| compound | symmetry | system | method | remark | result |
|---|---|---|---|---|---|
| m-HfO₂ | - | rhenium replacing hafnium, total spin moment of 0 μB in the -3 charge state and 1 μB in the -4 charge state, with a metastable structure in the -3 charge state | DD-r2SCAN | one charge is never the lowest (negative U); a lower electronic state was found; such barriers missed their lab check, and real ones can be far lower | classical activation energy for electron capture at charge -3, from the CC diagram 0.16 eV; Marcus electron-capture barrier, q = -3 0.16 eV |
| gas-phase reaction [GaFCl2]2 → 2 GaFCl2 | - | - | ωB97M-V//PBE0-D3(BJ) | - | enthalpy of dissociation at 298 K 159.3 kJ mol⁻¹; reaction Gibbs free energy at 298 K and 1 bar 102 kJ mol⁻¹; reaction Gibbs free energy at 500 K and 1 bar 61 kJ mol⁻¹; reaction Gibbs free energy at 700 K and 1 bar 20 kJ mol⁻¹ |
| the reaction Ru(EtCp)(dmpd)* → Ru(CH3C(CH)CHC(CH2)CH3)(EtCp)* + H* on Ru(0001) precovered with 1.3 (EtCp) per nm² | - | 1.59 nm² cell, dmpd: 2,4-dimethylpentadienyl | harmonic transition-state theory on optB88-vdW//rev-vdW-DF2 | the same calculation in rev-vdW-DF2 missed its lab check on clean surfaces' barriers; the barrier may be too high, as the path starts above the reactants' lowest state; any barrier to entering the layer is left out; may be too fast, as any rise to the separated fragments isn't counted | log10 of the reactive sticking coefficient at 300 °C, neglecting site blocking by the layer -0.3 |
| free-standing ZrO₂(111) (cubic P4̄3m parent phase, thickness of 5 cation layers) | - | 2 × (O → NH) per face per cell, cell area 45 Å² | r2SCAN+rVV10 | not checked against measurements; the film left that phase as it relaxed, and what it became depends on the search | half the slab's total excess 2D stress along the 7.22 Å lattice vector (tensile positive) 4.08 N/m; half the slab's total excess 2D stress perpendicular to the 7.22 Å lattice vector (tensile positive) 5.04 N/m; excess shear stress per face along the 7.22 Å cell edge (absolute value) 0.82 N/m |
| Ir(211) with adsorbed CH₂CHC(O)CHCCC | - | - | rev-vdW-DF2 | this method missed its lab check | formation energy relative to CH₄(g), H₂O(g) and H₂(g) 7.09 eV |
| OSiO(a) → SiO(a) + O(a) on the Si-terminated (111) face of CoSi₂ | - | - | RPBE//rev-vdW-DF2 | - | reaction barrier measured from the adsorbed reactant 1.41 eV |
| amorphous organosilica (SiCOH) with a quarter of its siloxane linkages replaced by Si-CH₂-Si (represented by Si₃₂C₁₆O₄₈H₃₂) | - | one NH3 molecule, at the limiting aperture of a single model cell, centered 1.67 Å from the closest atom of the undeformed glass, with a nearest contact of 2.08 Å from diffusant H to network O | r2SCAN+rVV10 | not checked against measurements; the glass is a bond-switching model | percolation barrier for permeation through the glass, measured from the free gas 0.02 eV; percolation barrier for diffusion through the glass, measured from the deepest site 0.46 eV; ΔE_ZPE for the barrier to permeation 0.08 eV |
| (111) face of bare copper | - | ordered monolayer of the alkyne C12H5F17 (R-C≡CH → RCC* + ½ H2, R = 1H,1H,2H,2H-perfluorodecyl), coverage 2.6 molecules nm⁻², 1 per surface cell | rev-vdW-DF2 | this kind of calculation missed its lab check | height of the monolayer's topmost atom above that of the uncoated surface, excluding hydrogen atoms 11.7 Å |
| In-Ga-Zn oxide (amorphous, 1:1:2 metal atomic ratio) | - | Ga atom (bonded to 4 O; 3.29 Å from the defect) at an O vacancy holding one H (charge -1; as H on metal; the missing O was bonded to 1 Ga and 2 Zn; nearest metals Zn at 1.6 Å, Zn at 1.9 Å, Ga at 2.0 Å, Zn at 2.9 Å and Ga at 3.3 Å) | r²SCAN | such values missed their lab check; a learned potential made the glass; it may ionize in a larger cell; metals trap two of the electrons, and in HSE06 such forms are almost never as stable as charge +1 | nuclear quadrupole coupling constant C_Q of ⁷¹Ga 12.8 MHz; EFG asymmetry parameter η 0.83 |
| surface reaction SiBr₃N(CH₃)₂(ad) → N(CH₃)₂(ad) + SiBr₃(ad) on Si-terminated TiSi₂(021) (C49 phase, axis order a < c < b) | - | - | RPBE//rev-vdW-DF2 | only an estimate, as no saddle converged | transition-state energy referenced to the vapour-phase reactant 1.92 eV |
| clean Si(001)-(2×1) surface, ε_xx = ε_yy = −1.5% | - | neutral Ga atom on Si's site, 2.29 nm² supercell | r2SCAN+rVV10 | this method missed its lab check; includes a rearrangement of the surface; may include the trapping of the dopant's carrier | E_seg, 9th → 4th layer, between dimer rows (negative if favorable) -0.19 eV; energy change on moving the atom from the ninth to the fourth layer, beneath a dimer row -0.23 eV |
| pair of neutral Sn and Tl atoms in vacuum | - | lowest-lying state found, central collision (b = 0), energy in the centre-of-mass frame | scalar-relativistic PBE0 | not checked against measurements | distance of closest approach r_0 at E = 300 eV 1.033 Å; distance of closest approach r_0 at E = 1000 eV 0.772 Å; distance of closest approach r_0 at E = 3000 eV 0.568 Å |
| the gas-phase reaction SrI2 → SrI + I | - | - | PBE0-D3(BJ) | - | d_reactant(Sr-I), leaving ligand 2.984 Å; total Wiberg-Mayer bond index to the leaving ligand 0.40; inverse compliance constant of the breaking bond 95 N/m; q_Bader(LG), reactant (LG = leaving group) -0.80 e; D_e (frozen fragment geometries) 374 kJ mol⁻¹ |
| orthorhombic RhSi | Pnma | chlorine replacing silicon | RPBE | not checked against measurements | ΔE_f relative to the most stable Cl site (Rh-rich limit set by E_f = 0 for a native defect) 0.00 eV; ΔE_f relative to the most stable Cl site (Si-rich limit set by E_f = 0 for a native defect) 1.68 eV; relative formation energy of Cl (most stable site = 0) at chemical potentials midway between the two limits 0.00 eV |
| pair of neutral Zr and I atoms in vacuum | - | lowest-lying state found, central collision (b = 0), energy in the centre-of-mass frame | scalar-relativistic ωB97M-V | not checked against measurements | distance of closest approach r_0 at E = 1 eV 2.064 Å; distance of closest approach r_0 at E = 3 eV 1.983 Å; distance of closest approach r_0 at E = 10 eV 1.809 Å; distance of closest approach r_0 at E = 30 eV 1.574 Å; distance of closest approach r_0 at E = 100 eV 1.257 Å; distance of closest approach r_0 at E = 300 eV 0.967 Å |
| all-amorphous HfO₂-on-In₂O₃ stack | - | Hf atom (bonded to 7 O at 2.04 to 2.36 Å; 0.7 Å into the amorphous HfO2 from the interface) in a stack | HSE06 ΔSCF | atoms' shifts narrowly missed their lab check; one small model of the interface; the frozen core made Hf's shifts 21% too large in test molecules | hafnium 4f binding energy minus its average over the interior of the amorphous HfO₂ layer 0.05 eV |